First-principles data

Q: What does HSE12s give for a FePdNi3(001) slab (P-1, #2) (10.7 Å thick film)?
A: The workfunction is 3.76 eV.

Task: estimate the hybrid DFT (HSE06) result for SrCaIn2Al2Te5Se3 (P1, #1).
Answer: crystal density 4.727 g cm⁻³, mean nearest-neighbour (NN) spacing 2.634 Å, a 6.844 Å, lattice parameter b 8.039 Å, unit-cell edge length c 8.212 Å and avg. distance from Te to its 2 NNs 2.714 Å

Task: estimate the DFT-PBEsol result for a Fr2RbLuF6(110) slab (Fm-3m, #225) (6.8 Å thick film).
Answer: E_vac − E_VBM 6.20 eV

Task: estimate the DFT (LDA) result for Ge_Ga (site 4 of 4) in Ga4AlAsSb4 (R3m, #160) (25% Ge substitution).
Answer: D(E) averaged from about 0.4 eV below to about 0.4 eV above E_F 0.204 states/eV per atom

Task: estimate the r2SCAN+D4 result for neutral Ga_Al in GaAlP2 (P2_1/m, #11) (32-atom cell, chemical potentials of the pure elements) (remark: doubtful: it includes the strain energy of another functional's geometry).
Answer: formation energy E_f 0.13 eV

Q: What does DFT-PBEsol give for Ag2Au3Sn (C2)?
A: The formation energy from the elements is -0.08 eV per atom.

Q: What does MACE-MPA-0 (machine-learned potential) give for K_Cs in CsAgCl3 (I4/mmm, #139) (on 1 of 6 sublattice sites)?
A: The ΔE_sub is 0.33 eV.

Task: estimate the hybrid DFT (HSE06) result for a Mg2Au2Ag(101) slab (P4/mbm, #127) (11.9 Å thick film).
Answer: D(E) averaged from about 0.2 eV below to about 0.2 eV above E_F 0.283 states/eV per atom